DFT results

Calculations on tetragonal Zr2CrB2 (space group #127) ((001) in-plane biaxial strain of +3%) with PBE (remark: not the ground state) yield an ε_⊥ (normal to the (001) plane) of -1.775 %.
Calculations on Co2Pd3Si10 (space group I4/mmm) (+0.8% biaxial strain in the (001) plane) with PBEsol yield an ε_⊥ (normal to the (001) plane) of -1.181 %.
With PBEsol, we obtain for chalcopyrite CGSe ((001) in-plane biaxial strain of +0.8%) an ε_⊥ (normal to the (001) plane) of -0.967 %.
With PBEsol, we obtain for tetragonal Zr3HfO8 (space group #115) ((001) in-plane biaxial strain of -1%) an ε_⊥ (normal to the (001) plane) of 0.453 %.
Calculations on tetragonal Mg4STe3 (space group #115) ((001) in-plane biaxial strain of +1.5%) with PBE yield an ε_⊥ (normal to the (001) plane) of -2.287 %.
Calculations on tetragonal TiMoCoAu (space group #99) ((001) in-plane biaxial strain of -1.6%) with PBE yield an ε_⊥ (normal to the (001) plane) of 2.171 %.
With PBEsol, we obtain for tetragonal RhPtAl2 (space group #123) ((001) in-plane biaxial strain of -1.5%) an ε_⊥ (normal to the (001) plane) of 1.542 %.
With PBEsol, we obtain for tetragonal RuCo2Ni2Si10 (space group #107) ((001) in-plane biaxial strain of -2.25%) an ε_⊥ (normal to the (001) plane) of 2.989 %.
With PBEsol, we obtain for Fe3Co2 (space group I4/mmm) (+2.25% biaxial strain in the (001) plane) an ε_⊥ (normal to the (001) plane) of -2.376 %.
With PBE, we obtain for EuGa4 (space group I4/mmm) (+1.5% biaxial strain in the (001) plane) an ε_⊥ (normal to the (001) plane) of -1.246 %.
Calculations on CuAu-ordered Ga2AsSb (space group P-4m2) (+3% biaxial strain in the (001) plane) with PBEsol yield an ε_⊥ (normal to the (001) plane) of -2.942 %.
Calculations on tetragonal LiMg14BiO16 (space group #123) ((001) in-plane biaxial strain of +2%) with PBEsol yield an ε_⊥ (normal to the (001) plane) of -1.231 %.